Calculated properties

Q: What does r²SCAN give for a Si vacancy with added 2 H near the interface of HfO2/SiO2 on Si0.75Ge0.25(001) strained to Si (3.1 Å into the Si0.75Ge0.25 from interface 1, the upper (001) face of Si0.75Ge0.25 against SiO2) (remark: one site in one model; the defect moves or rebonds away from this site; an unsure charge correction; not checked against measurements)?
A: The binding energy (positive if bound) relative to 2 separate atoms of interstitial H 6.6 Å into the Si0.75Ge0.25 (Fermi level at the VBM of Si0.75Ge0.25) is 1.23 eV, the binding energy (positive if bound) relative to 2 separate atoms of interstitial H 6.6 Å into the Si0.75Ge0.25 (Fermi level at mid-gap of Si0.75Ge0.25) is 0.66 eV and the binding energy (positive if bound) relative to 2 separate atoms of interstitial H 6.6 Å into the Si0.75Ge0.25 (Fermi level at the CBM of Si0.75Ge0.25) is -0.99 eV.